Simulation summary

clean (100) surface of TiN, reaction [C4H9S]* + Ru(acac)2(CO)2 → [C4H9S]Ru(acac)2(CO)* + CO (Ru(acac)2(CO)2 = bis(acetylacetonato)dicarbonylruthenium) at a full inhibitor layer of butanethiol (bound by BuSH → C4H9S* + ½ H2; 5.6 per nm²), 1.78 nm² cell, gas at 10 Pa by transition-state theory on r2SCAN+rVV10 (remark: not checked against measurements; from a constrained structure, not a true saddle; the final products' energy is unknown; the reference layer relaxed to a lower form; with estimated vibrations) → log₁₀ of the net reaction rate per surface site (s⁻¹) at 150 °C, side reactions ignored -75.9, log₁₀ of the net reaction rate per surface site (s⁻¹) at 250 °C, side reactions ignored -62.4, log₁₀ of the net reaction rate per surface site (s⁻¹) at 350 °C, side reactions ignored -53.2
amorphous SiO2 with 4.1 OH per nm², reaction O-H* + RuO4 → O-RuO3(OH)* at a full inhibitor layer of (dimethylamino)dimethyl(octyl)silane (bound by SiMe2(nOct)(NMe2) + H* → SiC10H23* + C2H7N; 2.8 per nm²), 1.45 nm² cell, gas at 10 Pa by transition-state theory on optB88-vdW//r2SCAN+rVV10 (remark: not checked against measurements; an unconfirmed saddle; one patch of a glass that a learned potential made; the product can fall back, so it assumes a further step that takes 1 s; the slab has a lower form; with estimated vibrations) → log₁₀ of the net reaction rate per surface site (s⁻¹) at 150 °C, side reactions ignored -27.1, log₁₀ of the net reaction rate per surface site (s⁻¹) at 250 °C, side reactions ignored -24.2, log₁₀ of the net reaction rate per surface site (s⁻¹) at 350 °C, side reactions ignored -22.3
wurtzite CoO(0001) with 5.7 bridging OH per nm² (a model of cobalt's native oxide), reaction Ru(tmm)(CO)3 → C7H5O3Ru* + H* (by C-H scission, and then H2O leaves to the gas; Ru(tmm)(CO)3 = tricarbonyl(trimethylenemethane)ruthenium) at a full inhibitor layer of (dimethylamino)trimethylsilane (bound by SiMe3(NMe2) + H* → SiC3H9* + C2H7N; 2.8 per nm²), 1.40 nm² cell, gas at 10 Pa by transition-state theory on optB88-vdW//r2SCAN+rVV10 (remark: not checked against measurements; an unconfirmed saddle; this method nearly closes the oxide's gap; with estimated vibrations) → log₁₀ of the net reaction rate per surface site (s⁻¹) at 150 °C, side reactions ignored -37.5, log₁₀ of the net reaction rate per surface site (s⁻¹) at 250 °C, side reactions ignored -29.8, log₁₀ of the net reaction rate per surface site (s⁻¹) at 350 °C, side reactions ignored -24.5
non-crystalline HfO2 with 6.7 surface OH groups per square nanometer, reaction O-H* + Si3H8 → O-SiH(SiH3)2* + H2, 1.19 nm² cell, gas at 10 Pa by transition-state theory on ωB97M-V//r2SCAN+rVV10 (remark: r2SCAN+rVV10 missed its lab check on sticking probabilities; one patch of a glass that a learned potential made) → log₁₀ of the net reaction rate per surface site (s⁻¹) at 150 °C, side reactions ignored -4.8, log₁₀ of the net reaction rate per surface site (s⁻¹) at 250 °C, side reactions ignored -4.2, log₁₀ of the net reaction rate per surface site (s⁻¹) at 350 °C, side reactions ignored -3.8, log₁₀ of the net reaction rate per surface site (s⁻¹) at 450 °C, side reactions ignored -3.5
W (110), bare, reaction [C5H8N]* + Hf(NMe2)4 → NMe2* + [C5H8N]Hf(NMe2)3* (Hf(NMe2)4 = tetrakis(dimethylamido)hafnium) at a full inhibitor layer of pentanenitrile (bound by BuCN → C5H8N* + ½ H2; 2.7 per nm²), 1.48 nm² cell, gas at 10 Pa by transition-state theory on optB88-vdW//r2SCAN+rVV10 (remark: not checked against measurements; the product can fall back, so it assumes a further step that takes 1 s; the top may be a constrained point on the way into the layer; with estimated vibrations) → log₁₀ of the net reaction rate per surface site (s⁻¹) at 150 °C, side reactions ignored -22.0, log₁₀ of the net reaction rate per surface site (s⁻¹) at 250 °C, side reactions ignored -21.6, log₁₀ of the net reaction rate per surface site (s⁻¹) at 350 °C, side reactions ignored -21.3
silicon (100) surface, 2×1 dimer reconstruction, with one hydrogen atom on each dimer atom, reaction Mo(NtBu)2(NMe2)2 → MoC12H30N4(H)* (in which the surface's Si-H bond parts, with what it took from the surface in brackets; Mo(NtBu)2(NMe2)2 = bis(tert-butylimido)bis(dimethylamido)molybdenum), 2.36 nm² cell, gas at 10 Pa by transition-state theory on HSE06-D3(BJ)//r2SCAN+rVV10 (remark: r2SCAN+rVV10 missed its lab check on sticking probabilities; from a constrained structure, not a true saddle; other bonds change too; the product can fall back, so it assumes a further step that takes 1 s; with estimated vibrations) → log₁₀ of the net reaction rate per surface site (s⁻¹) at 150 °C, side reactions ignored -8.0, log₁₀ of the net reaction rate per surface site (s⁻¹) at 250 °C, side reactions ignored -9.4, log₁₀ of the net reaction rate per surface site (s⁻¹) at 350 °C, side reactions ignored -10.4, log₁₀ of the net reaction rate per surface site (s⁻¹) at 450 °C, side reactions ignored -11.0
Ru (0001), bare, reaction Hf(NMe2)4 → C8H23HfN4* + H* (by C-H scission; Hf(NMe2)4 = tetrakis(dimethylamido)hafnium) at a full inhibitor layer of octylphosphonic acid (bound by OctPO3H2 → PC8H18O3* + ½ H2; 5.7 per nm²), less one molecule per cell,, 1.57 nm² cell, gas at 10 Pa by transition-state theory on optB88-vdW//r2SCAN+rVV10 (remark: not checked against measurements; from a constrained structure, not a true saddle; the final products' energy is unknown; the reference layer relaxed to a lower form; with estimated vibrations) → log₁₀ of the net reaction rate per surface site (s⁻¹) at 150 °C, side reactions ignored -75.4, log₁₀ of the net reaction rate per surface site (s⁻¹) at 250 °C, side reactions ignored -62.3, log₁₀ of the net reaction rate per surface site (s⁻¹) at 350 °C, side reactions ignored -53.3
a-Si3N4 with 4.3 NH2/nm² and 4.3 NH/nm², reaction N-H* + Cu(dmap)2 → N-Cu(dmap)* + Hdmap (Cu(dmap)2 = bis(1-dimethylamino-2-propoxo)copper), 2.33 nm² cell, gas at 10 Pa by transition-state theory on rev-vdW-DF2//r2SCAN+rVV10 (remark: this method missed its lab check on sticking probabilities; its edge-sharing tetrahedra may be unusually reactive; one patch of a glass that a learned potential made; the slab has a lower form) → log₁₀ of the net reaction rate per surface site (s⁻¹) at 150 °C, side reactions ignored 1.0, log₁₀ of the net reaction rate per surface site (s⁻¹) at 250 °C, side reactions ignored 0.6, log₁₀ of the net reaction rate per surface site (s⁻¹) at 350 °C, side reactions ignored 0.1, log₁₀ of the net reaction rate per surface site (s⁻¹) at 450 °C, side reactions ignored -0.3
non-crystalline Al2O3 with 7.2 surface OH groups per square nanometer, reaction Si2H6 → SiH2(SiH3)* + H* (with one of the surface's OH pulled off it and onto the Si, so that the unit has no bond to the surface), 1.11 nm² cell, gas at 10 Pa by transition-state theory on ωB97M-V//r2SCAN+rVV10 (remark: r2SCAN+rVV10 missed its lab check on sticking probabilities; a lower path may exist; a product has no bond to the surface, and might desorb; includes a surface proton's move; one patch of a glass that a learned potential made; the product can fall back, so it assumes a further step that takes 1 s; the saddle may be that of another motion; the slab has a lower form; with estimated vibrations) → log₁₀ of the net reaction rate per surface site (s⁻¹) at 150 °C, side reactions ignored -10.2, log₁₀ of the net reaction rate per surface site (s⁻¹) at 250 °C, side reactions ignored -10.2, log₁₀ of the net reaction rate per surface site (s⁻¹) at 350 °C, side reactions ignored -10.7, log₁₀ of the net reaction rate per surface site (s⁻¹) at 450 °C, side reactions ignored -11.1
bare Cu(111), reaction CoCp(CO)2 → Co(C5H5)(CO)* + CO* (CoCp(CO)2 = dicarbonyl(cyclopentadienyl)cobalt) at a full inhibitor layer of aniline (bound by aniline → C6H6N* + ½ H2; 5.4 per nm²), 1.48 nm² cell, gas at 10 Pa by transition-state theory on r2SCAN+rVV10 (remark: not checked against measurements; a surface atom is drawn up, over an unknown barrier; from a constrained structure, not a true saddle; the final products' energy is unknown; with estimated vibrations) → log₁₀ of the net reaction rate per surface site (s⁻¹) at 150 °C, side reactions ignored -36.5, log₁₀ of the net reaction rate per surface site (s⁻¹) at 250 °C, side reactions ignored -29.7, log₁₀ of the net reaction rate per surface site (s⁻¹) at 350 °C, side reactions ignored -25.0